Formula	Case	Theory	Remark	Average C–Ge bond length (3 bonds of the defect C, 64-site supercell, single k-point) [Å]	Average N–Ge bond length (3 bonds of the defect N, 64-site supercell, single k-point) [Å]	net integrated spin magnetization [Bohr magnetons]
Ge	nitrogen-carbon pair (N_{Ge}–C_{Ge}), at the measured lattice, charge -1, C3v symmetry	DFT (r2SCAN)	the cell may be too small	1.944	1.941	0